First-principles data

According to DFT-PBEsol, Zr3Ge3N8 in No. 166 has a direction-averaged optical dielectric constant of 9.382.